First-principles data

Q: What does r2SCAN + harmonic transition-state theory give for an As dangling bond (backed by one As, one Ga and one In) near the interface of Al2O3 on As-terminated In0.5Ga0.5As(001) (1.4 Å into the In0.5Ga0.5As from interface 2, the lower As-terminated (001) face of In0.5Ga0.5As against Al2O3, total charge +1, reaction: As-H + H in a bond of the channel → bare As + H2) (remark: one path at one site in one model; the bonds that change differ from those named; more than one step, with one saddle converged; the reactants have a lower arrangement; only H's modes are counted, with one too many at the saddle; no tunnelling; not checked against measurements)?
A: The kinetic isotope effect on the forward rate, hydrogen over deuterium (at 125 °C) is 1.4 and the kinetic isotope effect on the forward rate, hydrogen over deuterium (at 400 °C) is 1.1.

Task: estimate the rev-vdW-DF2 result for CO* on Al-terminated θ-CuAl2(001) with 10.9 O* per nm² already present (slab area 1.46 × 10⁻¹⁴ cm² per cell) (remark: the surface itself rearranges; the layer rearranges into a higher form than its reference, and a lower one may exist; an adsorbed state may be short-lived; the layer has a lower arrangement that the search missed; may include a further rebuilding of the surface).
Answer: shortest bond from adsorbate C to surface Al 1.97 Å, shortest bond from adsorbate C to surface Cu 2.18 Å, shortest bond from adsorbate O to surface Al 1.78 Å and C-O bond length within the adsorbate 1.38 Å

Task: estimate the r²SCAN result for a Zn atom (bonded to 4 O; 3.39 Å from the defect) at an O vacancy holding one H (charge +1; as H on metal; the missing O was bonded to 2 Ga and 1 Zn; nearest metals Ga at 1.7 Å, Zn at 2.9 Å, Ga at 3.0 Å, Zn at 3.4 Å and Zn at 3.4 Å) in Ga-Zn-O in the amorphous phase (Ga:Zn at. ratio 1:2) (remark: not checked against measurements; a learned potential made the glass; without the cell's charged background, about 0.2 eV higher per unit of positive charge; with the core hole its sign may differ).
Answer: initial-state Zn 1s binding-energy shift (relative to its element's mean in the defect-free film) 0.69 eV and initial-state Zn 1s binding-energy shift (relative to the same atom without the defect) -0.01 eV

Task: estimate the r2SCAN ΔSCF result for an In atom (with a share of the trapped electrons; neighbours O at 2.10, 2.16, 2.20 and 2.56 Å; nearest metal In at 2.83 Å; 5.02 Å from the defect) at interstitial H (charge -1; as a hydroxyl; nearest metals Ga at 2.4 Å, Zn at 2.6 Å, Zn at 2.8 Å, In at 2.9 Å and Ga at 3.0 Å) in amorphous mixed oxide of indium, gallium and zinc in the atomic proportions 4:2:3 (remark: not checked against measurements; a learned potential made the glass; metals trap two of the electrons, and in HSE06 such forms are almost never as stable as charge +1; without the cell's charged background, about 0.2 eV higher per unit of positive charge).
Answer: core-level In 3d binding-energy shift (relative to its element's mean in the defect-free film) -0.23 eV

Q: What does harmonic transition-state theory on optB88-vdW//rev-vdW-DF2 give for splitting of Ir(CH2CHCH2)2* into Ir(CH2CHCH2)* + CH2CHCH2* on the mixed aluminum/iridium-terminated IrAl(110) surface (remark: the same calculation in rev-vdW-DF2 missed its lab check on barriers; a bond is so stretched that an adsorbate may be little more than its pieces; no saddle, and the path may rise further)?
A: The log10 of the forward rate constant in s⁻¹ (200 °C) is 8.9, the log10 of the forward rate constant in s⁻¹ (300 °C) is 9.6 and the log10 of the forward rate constant in s⁻¹ (400 °C) is 10.0.

Q: What does r²SCAN give for an In atom (bonded to 5 O; 3.86 Å from the defect) at interstitial H (charge -1; as H on metal; nearest metals In at 1.9 Å, Zn at 2.0 Å, In at 2.0 Å, Ga at 3.2 Å and In at 3.5 Å) in amorphous In-Ga-Zn oxide (In:Ga:Zn = 4:1:1) (remark: not checked against measurements; a learned potential made the glass; usually not the lowest form at this charge; without the cell's charged background, about 0.2 eV higher per unit of positive charge; with the core hole its sign may differ)?
A: The initial-state In 1s binding-energy shift (relative to its element's mean in the defect-free film) is -0.11 eV and the initial-state In 1s binding-energy shift (relative to the same atom without the defect) is -0.21 eV.

Q: What does transition-state theory on optB88-vdW//r2SCAN+rVV10 give for HfCl4 adsorbed on a full inhibitor layer of methanesulfonic acid (bound by MeSO3H + NH2* → CH3SO3* + NH3; 3.4 per nm²) on amorphous Si3N4 film surface with NH2 and NH site densities of 4.3 and 4.3 nm⁻², respectively (surface cell area 1.16 nm², p = 10 Pa) (remark: not checked against measurements; one patch of a glass that a learned potential made; the slab has a lower form; with estimated vibrations)?
A: The log10 of the equilibrium fractional coverage by the intact molecule, ignoring reactions (250 °C) is -0.4.

Task: estimate the LAK result for O interstitial in a metal–insulator–metal stack of amorphous Al2O3 with W(110) electrodes (1.5 Å from the outermost electrode layer at interface 2, areal density 8.8×10¹³ cm⁻²) (remark: one site in one model; unstable Bader basins).
Answer: number of Bader electrons that the electrode gains from the defect -1.17 and Bader charge of the O atom -1.41 e

Task: estimate the GGA-PBEsol result for a substitutional Al impurity at the Hf site (Al_Hf) in baddeleyite-type HfO2 (q = -1).
Answer: on-site force constant of Al (softest direction) 9.9 eV/Å², on-site force constant of Al (intermediate direction) 10.9 eV/Å² and on-site force constant of Al (stiffest direction) 15.5 eV/Å²

Task: estimate the DD-r2SCAN result for a substitutional vanadium impurity at the B site in c-BN (minimum-energy configuration at every charge state) (remark: not checked against measurements).
Answer: relaxation volume (charge -1, Fermi level at the valence band top) 12.4 Å³, relaxation volume (charge -1, Fermi level at the conduction band bottom) 11.8 Å³, slope of the formation energy with tensile biaxial strain in the (001) plane (charge -1, Fermi level at the valence band top) -499 meV/%, slope of the formation energy with tensile strain under uniaxial stress along [110] (charge -1, Fermi level at the valence band top, minimum over orientations) -275 meV/% and slope of the formation energy with tensile strain under uniaxial stress along [110] (charge -1, Fermi level at the valence band top, maximum over orientations) -229 meV/%

Task: estimate the ωB97M-V//ωB97X-D3(BJ) result for gaseous Ta(NtBu)(NH2)3 (name: triamido(tert-butylimido)tantalum) (remark: not checked against measurements; the ion is at best metastable).
Answer: adiabatic electron affinity -0.34 eV and anion vertical detachment energy 0.64 eV

Task: estimate the rev-vdW-DF2 result for SiHOCH(CH3)2_ads → SiOCH(CH3)2_ads + H_ads on silicon-terminated TiSi2(111) with the C54 structure (remark: this method missed its lab check).
Answer: activation barrier from the adsorbed reactant 0.56 eV

Task: estimate the ωB97X-D3(BJ) result for gaseous GeF2(OH)2⁻ (doublet, anion of: difluorodihydroxygermane).
Answer: zero-point energy 0.858 eV, lowest harmonic wavenumber 146 cm-1 and highest harmonic wavenumber 3875 cm-1

Q: What does HISS give for H at an interstitial site near the interface between (0001)-oriented 4H-SiC and its Al2O3 overlayer (2.5 Å into the 4H-SiC from interface 1, the Si face, (0001), of 4H-SiC against Al2O3, bonded to 1 C + 1 Si at charge +1, bonded to 3 Si at charge -1, Fermi level at the VBM of 4H-SiC, against H2 molecules) (remark: one site in one model; its depth differs with its charge; not checked against measurements)?
A: The formation energy (charge +1) is -0.07 eV.

Task: estimate the detailed balance with unit sticking on rev-vdW-DF2 result for RhH(PF3)4 adsorbed on the Al/Rh termination of RhAl(110) (remark: this method missed its lab check on binding energies).
Answer: log10 of the desorption rate constant in s⁻¹ (200 °C) 12.1, log10 of the desorption rate constant in s⁻¹ (300 °C) 13.0 and log10 of the desorption rate constant in s⁻¹ (400 °C) 13.6

Task: estimate the r²SCAN result for an O atom (bonded to 1 Ga and 2 Zn; 1.99 Å from the defect) at interstitial H (charge +1; as a hydroxyl; nearest metals Zn at 2.6 Å, Ga at 2.7 Å, Zn at 2.8 Å, Zn at 2.8 Å and In at 2.9 Å) in amorphous In-Ga-Zn oxide (In:Ga:Zn = 5:1:6) (remark: such values missed their lab check; a learned potential made the glass).
Answer: quadrupole coupling C_Q of ¹⁷O -2.59 MHz and field-gradient asymmetry η 0.86